Calculated properties

CrAg8 (I4/mmm) | r2SCAN meta-GGA | CIE L* 91 | color coordinate a* 1 | b* 3 | chroma in the CIE L*a*b* colour space 3
D023 Al$_3$Hf | r2SCAN meta-GGA | CIE L* 81 | color coordinate a* 1 | b* 2 | chroma in the CIE L*a*b* colour space 2
CuHf$_2$ (C2/m, No. 12) | r2SCAN meta-GGA | CIE L* 80 | color coordinate a* 1 | b* 7 | chroma in the CIE L*a*b* colour space 7
ZnAg$_4$Y (C2/m, No. 12) | r2SCAN meta-GGA | CIE L* 82 | color coordinate a* 0.00 | b* 5 | chroma in the CIE L*a*b* colour space 5
BaCu3In2 (Cmcm) | r2SCAN meta-GGA | CIE L* 82 | color coordinate a* 2 | b* 3 | chroma in the CIE L*a*b* colour space 4
CuIr$_2$Rh (C2/m, No. 12) | r2SCAN meta-GGA | CIE L* 89 | color coordinate a* 0.00 | b* 3 | chroma in the CIE L*a*b* colour space 3
In5Ga4Sn2 (C2/m) | r2SCAN meta-GGA | CIE L* 93 | color coordinate a* 0.00 | b* 0.00 | chroma in the CIE L*a*b* colour space 0.00
InY$_3$ (Immm, No. 71) | r2SCAN meta-GGA | CIE L* 77 | color coordinate a* -2 | b* 0.00 | chroma in the CIE L*a*b* colour space 2
Ir$_2$La$_2$Si$_2$C (C2/m, No. 12) | r2SCAN meta-GGA | CIE L* 73 | color coordinate a* 1 | b* 2 | chroma in the CIE L*a*b* colour space 2
Sc6BiP2Te3 (C2/m) | r2SCAN meta-GGA | CIE L* 66 | color coordinate a* -1 | b* 1 | chroma in the CIE L*a*b* colour space 2
Ga$_2$Zn$_5$Ca (Immm, No. 71) | r2SCAN meta-GGA | CIE L* 80 | color coordinate a* 4 | b* -7 | chroma in the CIE L*a*b* colour space 8
Al$_2$Ca$_2$Ge$_3$ (C2/m, No. 12) | r2SCAN meta-GGA | CIE L* 71 | color coordinate a* -2 | b* -5 | chroma in the CIE L*a*b* colour space 5
V5W4Mn (P4/mmm) | r2SCAN meta-GGA | CIE L* 79 | color coordinate a* 0.00 | b* 2 | chroma in the CIE L*a*b* colour space 2
Pd$_4$Sc$_4$Y$_3$ (Immm, No. 71) | r2SCAN meta-GGA | CIE L* 76 | color coordinate a* -2 | b* 11 | chroma in the CIE L*a*b* colour space 11
NbRh$_2$Si (P4/mmm, No. 123) | r2SCAN meta-GGA | CIE L* 77 | color coordinate a* 3 | b* 2 | chroma in the CIE L*a*b* colour space 4
AuPtMg$_4$ (R-3m, No. 166) | r2SCAN meta-GGA | CIE L* 89 | color coordinate a* 2 | b* -1 | chroma in the CIE L*a*b* colour space 2